Calculated properties

- Ba2MoO3F4 in Cc: DFT-r2SCAN bulk elastic modulus 64 GPa
- MgHgSeS in R3m: DFT-r2SCAN bulk elastic modulus 53 GPa
- Cd11Zn4TaTe16 (cadmium zinc tantalum telluride) in Cm: r2SCAN+rVV10 bulk elastic modulus 44 GPa
- BaSrLuBiO6 in Pc: DFT-r2SCAN bulk elastic modulus 132 GPa